Simulation summary

## amorphous ternary oxide containing indium and zinc in a mole ratio of 1 to 3, Zn atom (bonded to 4 O at 1.90 to 2.03 Å) (the lower in coupling of 2 such), defect-free quenched configuration #7
HSE06 on r2SCAN geometries results
remark: such values missed their lab check; a learned potential made the glass; the sign means little, as η is near 1
quadrupole coupling C_Q of ⁶⁷Zn: -15.4 MHz

## amorphous ternary oxide containing indium and zinc in a mole ratio of 1 to 2, Zn atom (bonded to 4 O; 3.12 Å from the defect) at an O vacancy (charge 0; the missing O was bonded to 4 Zn; nearest metals Zn at 1.4 Å, Zn at 1.6 Å, Zn at 1.7 Å, Zn at 2.3 Å and Zn at 3.1 Å)
r2SCAN results
remark: such values missed their lab check; a learned potential made the glass; the sign means little, as η is near 1
quadrupole coupling C_Q of ⁶⁷Zn: -13.4 MHz
field-gradient asymmetry η: 0.99

## amorphous In-Zn oxide (In:Zn = 1:5), Zn atom (bonded to 5 O; 3.66 Å from the defect) at an O vacancy (charge 0; the missing O was bonded to 1 In and 3 Zn; nearest metals In at 2.1 Å, Zn at 2.2 Å, Zn at 2.5 Å, Zn at 2.7 Å and Zn at 3.1 Å)
LAK on r2SCAN geometries results
remark: such values missed their lab check; a learned potential made the glass; it may ionize in a larger cell
quadrupole coupling C_Q of ⁶⁷Zn: -21.3 MHz

## amorphous oxide with a metal composition of In:Ga:Zn = 5:1:6, Zn atom (bonded to 4 O; 3.09 Å from the defect) at an O vacancy (charge +2; the missing O was bonded to 2 In and 2 Zn; nearest metals Zn at 2.1 Å, In at 2.2 Å, In at 2.6 Å, Zn at 2.8 Å and Zn at 3.1 Å)
r2SCAN results
remark: such values missed their lab check; a learned potential made the glass
quadrupole coupling C_Q of ⁶⁷Zn: 12.7 MHz
field-gradient asymmetry η: 0.69

## amorphous oxide with a metal composition of In:Ga:Zn = 1:4:1, Zn atom (bonded to 5 O; 3.14 Å from the defect) at an O vacancy (charge 0; the missing O was bonded to 1 In, 2 Ga and 1 Zn; nearest metals Ga at 1.5 Å, Zn at 1.8 Å, In at 2.3 Å, Ga at 2.8 Å and Zn at 3.1 Å)
r2SCAN results
remark: such values missed their lab check; a learned potential made the glass
quadrupole coupling C_Q of ⁶⁷Zn: -19.5 MHz
field-gradient asymmetry η: 0.26

## amorphous oxide with a metal composition of In:Ga:Zn = 2:1:2, Zn atom (bonded to 4 O at 1.94 to 2.01 Å), defect-free quenched configuration #6
r2SCAN results
remark: such values missed their lab check; a learned potential made the glass
quadrupole coupling C_Q of ⁶⁷Zn: 11.2 MHz
field-gradient asymmetry η: 0.09

## amorphous oxide with a metal composition of In:Ga:Zn = 3:1:1, Zn atom (bonded to 4 O; 2.27 Å from the defect) at an O vacancy holding one H (charge -1; as H on metal; the missing O was bonded to 2 In and 2 Zn; nearest metals Zn at 1.7 Å, In at 2.2 Å, Zn at 2.3 Å, In at 2.6 Å and Zn at 3.7 Å)
LAK on r2SCAN geometries results
remark: such values missed their lab check; a learned potential made the glass; it may ionize in a larger cell; metals trap two of the electrons, and in HSE06 such forms are almost never as stable as charge +1
quadrupole coupling C_Q of ⁶⁷Zn: -26.3 MHz

## amorphous ternary oxide containing gallium and zinc in a mole ratio of 1 to 2, Zn atom (with a share of the trapped electrons; neighbours O at 1.97, 2.02 and 2.18 Å; nearest metal Zn at 2.45 Å; 1.6 Å from the defect) at an O vacancy with one H 3.9 Å away (charge -1; as H on metal; the missing O was bonded to 1 Ga and 3 Zn; the metals nearest to the vacant site are Zn at 1.5 Å, Zn at 1.6 Å, Zn at 1.8 Å, Zn at 2.0 Å and Zn at 3.3 Å)
HSE06 on r2SCAN geometries results
remark: such values missed their lab check; a learned potential made the glass; metals trap two of the electrons, and in HSE06 such forms are almost never as stable as charge +1
quadrupole coupling C_Q of ⁶⁷Zn: -22.2 MHz
field-gradient asymmetry η: 0.72

## amorphous ternary oxide containing gallium and zinc in a mole ratio of 1 to 5, Zn atom (neighbours O at 1.89, 1.90 and 1.91 Å; nearest metal Ga at 2.88 Å; 2.32 Å from the defect) at an O vacancy (charge +2; the missing O was bonded to 1 Ga and 3 Zn; nearest metals Zn at 2.3 Å, Zn at 2.4 Å, Zn at 2.5 Å, Ga at 3.1 Å and Zn at 3.4 Å)
HSE06 on r2SCAN geometries results
remark: such values missed their lab check; a learned potential made the glass; includes a lasting rearrangement of the glass
quadrupole coupling C_Q of ⁶⁷Zn: 55.6 MHz
field-gradient asymmetry η: 0.19

## amorphous Ga-Zn oxide (Ga:Zn = 5:1), Zn atom (bonded to 5 O; 3.14 Å from the defect) at an O vacancy (charge +2; the missing O was bonded to 3 Ga; nearest metals Ga at 2.2 Å, Ga at 2.5 Å, Ga at 2.6 Å, Ga at 3.1 Å and Zn at 3.1 Å)
r2SCAN results
remark: such values missed their lab check; a learned potential made the glass
quadrupole coupling C_Q of ⁶⁷Zn: 9.3 MHz
field-gradient asymmetry η: 0.10

## amorphous oxide with a metal composition of In:Ga:Zn = 1:1:4, Zn atom (bonded to 3 O; to 4 O without the defect; 1.73 Å from the defect) at an O vacancy (charge 0; the missing O was bonded to 1 In and 2 Zn; nearest metals Zn at 1.6 Å, Zn at 1.7 Å, In at 1.8 Å, Zn at 2.8 Å and In at 3.0 Å)
r2SCAN results
remark: such values missed their lab check; a learned potential made the glass; the sign means little, as η is near 1
quadrupole coupling C_Q of ⁶⁷Zn: 9.7 MHz
field-gradient asymmetry η: 0.98

## amorphous ternary oxide containing gallium and zinc in a mole ratio of 1 to 1, Zn atom (bonded to 4 O at 1.91 to 2.05 Å), defect-free quenched configuration #3
r2SCAN results
remark: such values missed their lab check; a learned potential made the glass
quadrupole coupling C_Q of ⁶⁷Zn: -23.9 MHz
field-gradient asymmetry η: 0.48

## amorphous ternary oxide containing gallium and zinc in a mole ratio of 2 to 1, Zn atom (bonded to 4 O; 3.87 Å from the defect) at an O vacancy (charge 0; the missing O was bonded to 2 Ga and 1 Zn; nearest metals Ga at 1.2 Å, Ga at 1.5 Å, Zn at 2.7 Å, Ga at 3.5 Å and Zn at 3.6 Å)
HSE06 on r2SCAN geometries results
remark: such values missed their lab check; a learned potential made the glass; includes a lasting rearrangement of the glass
quadrupole coupling C_Q of ⁶⁷Zn: 27.9 MHz

## low-density a-InGaZnO4 model with ρ = 5.53 g·cm⁻³, Zn atom (bonded to 4 O; 2.33 Å from the defect) at interstitial H (charge +1; as a hydroxyl; nearest metals Ga at 2.3 Å, Zn at 2.3 Å, Zn at 2.7 Å, Ga at 2.8 Å and In at 3.0 Å)
r2SCAN results
remark: such values missed their lab check; a learned potential made the glass
quadrupole coupling C_Q of ⁶⁷Zn: 16.1 MHz
field-gradient asymmetry η: 0.71

## amorphous ternary oxide containing indium and zinc in a mole ratio of 1 to 1, Zn atom (bonded to 4 O; 3.90 Å from the defect) at an O vacancy holding two H (charge 0; as two H on metals; the missing O was bonded to 3 In; nearest metals In at 1.9 Å, In at 2.3 Å, In at 2.4 Å, Zn at 3.2 Å and Zn at 3.3 Å)
LAK on r2SCAN geometries results
remark: such values missed their lab check; a learned potential made the glass; includes a lasting rearrangement of the glass
quadrupole coupling C_Q of ⁶⁷Zn: 36.1 MHz

## amorphous ternary oxide containing indium and zinc in a mole ratio of 2 to 1, Zn atom (bonded to 3 O; to 4 O without the defect; 1.99 Å from the defect) at an O vacancy with one H 2.8 Å away (charge -1; as H on metal; the missing O was bonded to 3 In; the metals nearest to the vacant site are In at 1.4 Å, Zn at 2.0 Å, Zn at 2.4 Å, In at 2.5 Å and Zn at 3.2 Å)
r2SCAN results
remark: such values missed their lab check; a learned potential made the glass; the structure isn't a minimum in HSE06; it may ionize in a larger cell; metals trap two of the electrons, and in HSE06 such forms are almost never as stable as charge +1
quadrupole coupling C_Q of ⁶⁷Zn: 19.8 MHz
field-gradient asymmetry η: 0.67

## amorphous oxide with a metal composition of In:Ga:Zn = 1:1:2, Zn atom (bonded to 4 O; 3.48 Å from the defect) at an O vacancy holding one H (charge -1; as H on metal; the missing O was bonded to 1 Ga and 2 Zn; nearest metals Zn at 1.6 Å, Ga at 1.7 Å, Zn at 2.1 Å, Zn at 3.2 Å and Ga at 3.3 Å)
HSE06 on r2SCAN geometries results
remark: such values missed their lab check; a learned potential made the glass; it may ionize in a larger cell; metals trap two of the electrons, and in HSE06 such forms are almost never as stable as charge +1
quadrupole coupling C_Q of ⁶⁷Zn: 14.3 MHz

## amorphous oxide with a metal composition of In:Ga:Zn = 2:1:3, Zn atom (bonded to 4 O; 3.11 Å from the defect) at interstitial H (charge -1; as H on metal; nearest metals Zn at 1.7 Å, Zn at 1.9 Å, Zn at 2.5 Å, Zn at 2.8 Å and Zn at 3.1 Å)
LAK on r2SCAN geometries results
remark: such values missed their lab check; a learned potential made the glass; usually not the lowest form at this charge; includes a lasting rearrangement of the glass
quadrupole coupling C_Q of ⁶⁷Zn: -19.9 MHz

## amorphous oxide with a metal composition of In:Ga:Zn = 3:2:1, Zn atom (bonded to 4 O; 2.96 Å from the defect) at interstitial H (charge -1; as H on metal; nearest metals In at 1.8 Å, Ga at 2.4 Å, Ga at 2.9 Å, In at 2.9 Å and Zn at 3.0 Å)
r2SCAN results
remark: such values missed their lab check; a learned potential made the glass; usually not the lowest form at this charge
quadrupole coupling C_Q of ⁶⁷Zn: 22.9 MHz
field-gradient asymmetry η: 0.67

## amorphous oxide with a metal composition of In:Ga:Zn = 1:3:6, Zn atom (bonded to 4 O at 1.89 to 2.07 Å), defect-free quenched configuration #7
r2SCAN results
remark: such values missed their lab check; a learned potential made the glass
quadrupole coupling C_Q of ⁶⁷Zn: 15.4 MHz
field-gradient asymmetry η: 0.21

## amorphous oxide with a metal composition of In:Ga:Zn = 1:2:1, Zn atom (bonded to 4 O at 1.91 to 2.04 Å), defect-free quenched configuration #6
r2SCAN results
remark: such values missed their lab check; a learned potential made the glass
quadrupole coupling C_Q of ⁶⁷Zn: -15.7 MHz
field-gradient asymmetry η: 0.89

## amorphous oxide with a metal composition of In:Ga:Zn = 3:1:2, Zn atom (bonded to 4 O; 3.96 Å from the defect) at an O vacancy with one H 4.0 Å away (charge -1; as H on metal; the missing O was bonded to 2 In and 2 Zn; the metals nearest to the vacant site are In at 1.3 Å, In at 1.7 Å, In at 2.8 Å, Zn at 3.8 Å and Ga at 3.8 Å)
HSE06 on r2SCAN geometries results
remark: such values missed their lab check; a learned potential made the glass; metals trap two of the electrons, and in HSE06 such forms are almost never as stable as charge +1
quadrupole coupling C_Q of ⁶⁷Zn: 30.7 MHz

## amorphous oxide with a metal composition of In:Ga:Zn = 5:1:3, Zn atom (bonded to 5 O; to 4 O without the defect; 2.74 Å from the defect) at interstitial H (charge +1; as a hydroxyl; nearest metals In at 2.5 Å, In at 2.6 Å, Zn at 2.6 Å, In at 2.7 Å and Zn at 2.7 Å)
r2SCAN results
remark: such values missed their lab check; a learned potential made the glass
quadrupole coupling C_Q of ⁶⁷Zn: 24.1 MHz
field-gradient asymmetry η: 0.35